1. GaNiCr4S8 (I-4m2): PBEsol+DMFT maximum PM-phase persistent d-shell moment 3.086 Bohr magnetons, maximum equal-time d-shell moment 3.315 Bohr magnetons
2. Zr4NiS8 (C2/m): PBEsol+DMFT maximum PM-phase persistent d-shell moment 0.386 Bohr magnetons, maximum equal-time d-shell moment 1.060 Bohr magnetons, quasiparticle mass renormalization 1.685
3. NiCoGe, (10-10)-cut slab, about 11 Å thick (on the ordered crystal's own axes), with Ir for the outermost Co: PBEsol+DMFT maximum PM-phase persistent d-shell moment 0.365 Bohr magnetons, maximum equal-time d-shell moment 1.419 Bohr magnetons, quasiparticle mass renormalization 1.539
4. A15 Mo3Si (Pm-3n): PBEsol+DMFT maximum PM-phase persistent d-shell moment 0.033 Bohr magnetons, maximum equal-time d-shell moment 1.739 Bohr magnetons
5. Ni2Cu2Ca3As4 (P-3m1), neutral vacant Cu site, 33-atom cell: PBEsol+DMFT maximum PM-phase persistent d-shell moment 0.092 Bohr magnetons, maximum equal-time d-shell moment 1.031 Bohr magnetons
6. CrBiF6 (R-3), neutral vacant Cr site, 32-atom cell: PBEsol+DMFT maximum PM-phase persistent d-shell moment 2.921 Bohr magnetons, maximum equal-time d-shell moment 3.046 Bohr magnetons
7. RuIr3O8 (R-3), neutral O vacancy (next to 2 Ir and 1 Ru), 24-atom cell: PBEsol+DMFT maximum PM-phase persistent d-shell moment 0.401 Bohr magnetons, maximum equal-time d-shell moment 1.528 Bohr magnetons
8. Pd5Mn (Amm2), neutral vacant Pd site (site 1 of 3), 36-atom cell: PBEsol+DMFT maximum PM-phase persistent d-shell moment 4.161 Bohr magnetons, maximum equal-time d-shell moment 4.231 Bohr magnetons
9. CoIrRu (I4mm), In substitutional on Ru, 1 in 9: PBEsol+DMFT maximum PM-phase persistent d-shell moment 0.626 Bohr magnetons, maximum equal-time d-shell moment 1.625 Bohr magnetons
10. Al5Ru2Mn (I4/mmm): PBEsol+DMFT maximum PM-phase persistent d-shell moment 1.700 Bohr magnetons, maximum equal-time d-shell moment 2.384 Bohr magnetons, quasiparticle mass renormalization 2.748
11. CuCo2Ru3 (Amm2): PBEsol+DMFT maximum PM-phase persistent d-shell moment 0.593 Bohr magnetons, maximum equal-time d-shell moment 1.602 Bohr magnetons, quasiparticle mass renormalization 1.646
12. D03-ordered AlFe3, Ag substitutional on Fe (next to 8 Fe), 1 in 24: PBEsol+DMFT maximum PM-phase persistent d-shell moment 2.322 Bohr magnetons, maximum equal-time d-shell moment 2.616 Bohr magnetons
13. FePd8 (I4/mmm): PBEsol+DMFT maximum PM-phase persistent d-shell moment 3.111 Bohr magnetons, maximum equal-time d-shell moment 3.204 Bohr magnetons
14. FeLa2LiO6 (R-3): PBEsol+DMFT (remark: not the ground state) maximum PM-phase persistent d-shell moment 2.840 Bohr magnetons, maximum equal-time d-shell moment 3.107 Bohr magnetons
15. SnNiPdTi (F-43m): PBEsol+DMFT maximum PM-phase persistent d-shell moment 0.168 Bohr magnetons, maximum equal-time d-shell moment 1.627 Bohr magnetons
16. RhLiRbF6 (P312), (11-20) surface plane, 10.5 Å film: PBEsol+DMFT maximum PM-phase persistent d-shell moment 0.901 Bohr magnetons, maximum equal-time d-shell moment 1.345 Bohr magnetons